Computed values

r²SCAN run on CaZn3V2O8 (R-3m, No. 166) (remark: doubtful: the run may have ended in a false, metastable or unconverged electronic or spin state) finished: maximum zone-centre vibrational frequency of the computational cell = 733.1 1/cm
HSE run on Ba2Sr2Ti2Te7Se (P1, No. 1) finished: maximum zone-centre vibrational frequency of the computational cell = 342.1 1/cm
r²SCAN+rVV10 run on B1 PbSe finished: maximum zone-centre vibrational frequency of the computational cell = 82.95 1/cm
GGA-PBEsol run on K2PdClBr3 (Amm2, No. 38) finished: maximum zone-centre vibrational frequency of the computational cell = 307.6 1/cm